DFT results

We ran HSE06 hybrid DFT on holes in TiDyO3Cl (space group C2/m) and found that its absolute Seebeck coefficient S(T = 900 K) at doping level N = 1e+18 cm⁻³ is 813 uV/K, its absolute Seebeck coefficient S(T = 900 K) at doping level N = 1e+19 cm⁻³ is 615 uV/K, its absolute Seebeck coefficient S(T = 900 K) at doping level N = 1e+20 cm⁻³ is 417 uV/K and its absolute Seebeck coefficient S(T = 900 K) at doping level N = 1e+21 cm⁻³ is 221 uV/K.